Simulation summary

Ir(001) coating on β-gallia-structured Al₂O₃(100) by r2SCAN+rVV10 with HSE06 band edges -> Schottky barrier Φn 3.24 eV
Ni(111) coating on MgWO₄(1̄11) by r2SCAN+rVV10 with HSE06 band edges -> Schottky barrier Φn 0.96 eV
I-4 Ni3P(110) on Pm-3m ZrIr3(100) by r2SCAN+rVV10 -> work per unit area to separate the interface into two free surfaces 3.95 J m⁻², shortest distance across the interface 2.32 Å, contact potential Vc 0.14 eV
InAlAs₂(001) with a HfSn overlayer by r2SCAN with HSE06 band edges (remark: this method failed its lab check) -> Schottky barrier Φn 0.46 eV, Schottky barrier Φp 0.90 eV
zinc-blende BeTe(110)/tetragonal CuInSe₂(110) junction, coincidence cell 2 by r2SCAN+rVV10 with dielectric-dependent hybrid r2SCAN band edges (remark: this method missed its lab check) -> valence band step from CuInSe₂ to BeTe -0.35 eV, conduction band step from CuInSe₂ to BeTe 1.60 eV
orthorhombic CaTiO₃(010)/hexagonal ZnO(112̄0) junction by r2SCAN+rVV10 -> work per unit area to separate the interface into two free surfaces 2.29 J m⁻², shortest distance across the interface 1.94 Å, interface dipole 0.09 eV
crystalline V₃W gate electrode on ZrO₂, with 7 interfacial O atoms per nm² by r2SCAN with HSE06 band edges (remark: a learned potential made the glass; doubtful) -> Schottky barrier Φp 3.948 eV
bilayer Bi₂Se₂S by r2SCAN+rVV10 (remark: this method failed a lab check: work of separation) -> energy per unit area required to separate the layers 0.287 J m⁻²